Calculated properties

scission of surface-bound WO(C2H5)F3 into surface-bound WOF3 and C2H5 on W(110) / rev-vdW-DF2 (remark: this method missed its lab check) / forward activation barrier from the adsorbed reactant 0.63 eV
Si2Cl6* → SiCl2SiCl3* + Cl* on Si-terminated CoSi2(111) with 2.7 EtCp nm⁻² preadsorbed, simulation cell of 1.49 nm² in the surface plane / optB88-vdW//rev-vdW-DF2 (remark: the same calculation in rev-vdW-DF2 missed its lab check on clean surfaces' barriers; the barrier may be too high, as the path starts above the reactants' lowest state; the layer rearranges into a higher form than its reference, and a lower one may exist; the barrier may be too low, as DFT didn't follow the whole path) / forward activation barrier from the adsorbed reactant 1.58 eV / transition-state energy relative to the gas-phase reactant 0.96 eV
the reaction HCOOH* → HCOO* + H* on Mo(110) precovered with 2.9 (CH3)3CN per nm², 1.75 nm² cell / r²SCAN+rVV10//rev-vdW-DF2 (remark: the same calculation in rev-vdW-DF2 missed its lab check on clean surfaces' barriers) / forward activation barrier from the adsorbed reactant 0.43 eV / activation energy of the reverse reaction from the separately adsorbed products 1.97 eV
H2* → 2 H* on cobalt/silicon-terminated CoSi(100) precovered with 8.5 chlorine atoms per square nanometre, simulation cell of 1.17 nm² in the surface plane / r²SCAN+rVV10//rev-vdW-DF2 (remark: the same calculation in rev-vdW-DF2 missed its lab check on clean surfaces' barriers; the surface itself rearranges; the slab's lower magnetic state isn't used) / forward activation barrier from the adsorbed reactant 0.10 eV / activation energy of the reverse reaction from the separately adsorbed products 0.32 eV / ΔΔE_TS (covered − clean, each vs. gas phase) 0.29 eV
reaction Ru(PhEt)* → Ru(cyclo[C(CH2CH2)CHCHCHCHCH])* + H* on Ru(10-15) precovered with 13.3 O per nm², 1.35 nm² cell, PhEt: ethylbenzene / RPBE//rev-vdW-DF2 (remark: the surface itself rearranges; the search may have missed a lower arrangement of the layer) / forward activation barrier from the adsorbed reactant 2.62 eV
Al(C2H5)3* ⟶ Al(C2H5)2* + C2H5* on Al/Ni-terminated NiAl(110) with an acetylacetonate areal density of 2.4 per nm², 1.64 nm² cell, acac: acetylacetonate / r²SCAN+rVV10//rev-vdW-DF2 (remark: the same calculation in rev-vdW-DF2 missed its lab check on clean surfaces' barriers) / forward activation barrier from the adsorbed reactant 1.17 eV / transition-state energy relative to the gas-phase reactant 0.05 eV
transfer of one nitrogen atom from N2O* to the surface, leaving NO*, on Rh(111) initially covered with 1.9 EtCp groups/nm², simulation cell of 1.57 nm² in the surface plane / optB88-vdW//rev-vdW-DF2 (remark: the same calculation in rev-vdW-DF2 missed its lab check on clean surfaces' barriers) / forward activation barrier from the adsorbed reactant 0.53 eV / activation energy of the reverse reaction from the separately adsorbed products 2.14 eV / transition-state energy relative to the gas-phase reactant -0.41 eV
the reaction H2O2* → 2 OH* on Ir(111) precovered with 2.9 PF3 per nm², 1.03 nm² cell / rev-vdW-DF2 (remark: this method missed its lab check on clean surfaces' barriers) / forward activation barrier from the adsorbed reactant 0.06 eV / activation energy of the reverse reaction from the separately adsorbed products 2.39 eV / ΔΔE_TS (covered − clean, each vs. gas phase) -0.05 eV
loss of one F atom from adsorbed SiHF to the Si/Ti-terminated Ti5Si3(0001) surface, leaving SiH* and F* / RPBE//rev-vdW-DF2 (remark: the program warned about an electronic state; the barrier may be too low, as DFT didn't follow the whole path) / forward activation barrier from the adsorbed reactant 0.14 eV
MoF6* → MoF5* + F* step on Mo3Si(110) with Si termination and 14.8 F per nm² preadsorbed, simulation cell of 1.35 nm² in the surface plane / rev-vdW-DF2 (remark: this method missed its lab check on clean surfaces' barriers; the surface itself rearranges; the layer has a lower arrangement that the search missed; the saddle has no imaginary mode on a rigid slab; the layer rearranges into a higher form than its reference, and a lower one may exist; may include a further rebuilding of the surface) / forward activation barrier from the adsorbed reactant 0.57 eV
elementary step PtF6* + * → PtF5* + F* on Pt(111) / r²SCAN+rVV10//rev-vdW-DF2 (remark: the same calculation in rev-vdW-DF2 missed its lab check) / forward activation barrier from the adsorbed reactant 0.94 eV / transition-state energy relative to the gas-phase reactant -3.08 eV
elementary step cyclo[CH2CH2CH2CH2CH2CH2CH2CH2]* → cyclo[CH2CH2CH2CH2CH2CH2CH2CH]* + H* on η2-phase CuAl(001) with mixed Al/Cu termination (lattice setting b < c < a) / RPBE//rev-vdW-DF2 (remark: the reactant is unbound in this method, so this means little) / forward activation barrier from the adsorbed reactant 1.60 eV
reaction Hf(CH3OH)(MeCp)2N* → Hf(MeCp)2N* + CH3OH* on Hf/N-terminated HfN(100) / rev-vdW-DF2 (remark: this method missed its lab check) / forward activation barrier from the adsorbed reactant 0.07 eV
reaction SiCH3* → CH3* + Si* on Si-terminated NiSi2(111) precovered with 5.2 CH3 per nm², simulation cell of 1.15 nm² in the surface plane / rev-vdW-DF2 (remark: this method missed its lab check on clean surfaces' barriers) / forward activation barrier from the adsorbed reactant 1.04 eV / activation energy of the reverse reaction from the separately adsorbed products 1.24 eV / ΔΔE_TS (covered − clean, each vs. gas phase) 0.16 eV
TaCl* decomposition into Ta* and Cl* on the Al-terminated (110) surface of Al3Ta precovered with 8.6 C atoms per nm², simulation cell of 1.4 nm² in the surface plane / r²SCAN+rVV10//rev-vdW-DF2 (remark: the same calculation in rev-vdW-DF2 missed its lab check on clean surfaces' barriers; the surface itself rearranges; the layer has a lower arrangement that the search missed; the saddle has no imaginary mode on a rigid slab; may include a further rebuilding of the surface) / forward activation barrier from the adsorbed reactant 1.05 eV
elementary step Al(CH3CH(CH2)CH3)2I(ads) → Al(CH3CH(CH2)CH3)2(ads) + I(ads) on ZrAl3(110) (D0₂₃ structure, Al termination) / rev-vdW-DF2 (remark: this method missed its lab check) / forward activation barrier from the adsorbed reactant 0.48 eV / transition-state energy relative to the gas-phase reactant -1.16 eV